r2SCAN gives FeCoRhIr in Pmmm, No. 47 a principal component of the electric field gradient at the iridium site of 9.91 ×10²¹ V/m², an asymmetry parameter of the electric field gradient at Ir of 0.28, an absolute value of the nuclear quadrupole coupling constant of iridium of 196 MHz and a highest NQR transition frequency for Ir of 99.0 MHz.

r2SCAN gives Hf3IrSi3 in C2/m, No. 12 a principal component of the electric field gradient at the iridium site of 13.7 ×10²¹ V/m², an asymmetry parameter of the electric field gradient at Ir of 0.72, an absolute value of the nuclear quadrupole coupling constant of iridium of 271 MHz and a highest NQR transition frequency for Ir of 147 MHz.

r2SCAN predicts that Ni3Rh4Ir in C2/m, No. 12 has a principal component of the electric field gradient at the iridium site of -2.73 ×10²¹ V/m², an asymmetry parameter of the electric field gradient at Ir of 0.71, an absolute value of the nuclear quadrupole coupling constant of iridium of 53.9 MHz and a highest NQR transition frequency for Ir of 29.1 MHz.

r2SCAN gives Y3NiPt2Zn3 in P-62m a principal component of the electric field gradient at the platinum site of 25.1 ×10²¹ V/m² and an asymmetry parameter of the electric field gradient at Pt of 0.00.

r2SCAN gives YPt6B2 in P6/mmm, No. 191 a principal component of the electric field gradient at the platinum site of 16.2 ×10²¹ V/m², an asymmetry parameter of the electric field gradient at Pt of 0.24 and a principal component of the electric field gradient at the boron site of -0.12 ×10²¹ V/m².

r2SCAN predicts that ThIr in Cmcm, No. 63 has a principal component of the electric field gradient at the thorium site of -6.01 ×10²¹ V/m², an asymmetry parameter of the electric field gradient at Th of 0.99, an absolute value of the nuclear quadrupole coupling constant of thorium of 452 MHz, a highest NQR transition frequency for Th of 120 MHz, a principal component of the electric field gradient at the iridium site of -25.7 ×10²¹ V/m² and an asymmetry parameter of the electric field gradient at Ir of 0.64.

r2SCAN+rVV10 predicts that CeAuSb2 in P4/nmm, No. 129 has a principal component of the electric field gradient at the gold site of -4.17 ×10²¹ V/m², an asymmetry parameter of the electric field gradient at Au of 0.15, an absolute value of the nuclear quadrupole coupling constant of gold of 55.1 MHz and a highest NQR transition frequency for Au of 27.7 MHz.

r2SCAN+rVV10 predicts that BaPtBi2 in Cmcm has a principal component of the electric field gradient at the platinum site of -2.82 ×10²¹ V/m² and an asymmetry parameter of the electric field gradient at Pt of 0.58.

r2SCAN gives BaNi2Ir in R-3m, No. 166 a principal component of the electric field gradient at the nickel site of -0.48 ×10²¹ V/m².

r2SCAN gives LaY2Rh in Pnma, No. 62 a principal component of the electric field gradient at the rhodium site of 14.5 ×10²¹ V/m² and an asymmetry parameter of the electric field gradient at Rh of 0.40.

r2SCAN gives CaLa2YIr in P4/mmm, No. 123 a principal component of the electric field gradient at the lanthanum site of -6.66 ×10²¹ V/m² and an asymmetry parameter of the electric field gradient at La of 0.60.

r2SCAN predicts that NiAu3 in I4/mmm, No. 139 has a principal component of the electric field gradient at the nickel site of -3.14 ×10²¹ V/m², an asymmetry parameter of the electric field gradient at Ni of 0.06, an absolute value of the nuclear quadrupole coupling constant of nickel of 12.3 MHz and a highest NQR transition frequency for Ni of 6.16 MHz.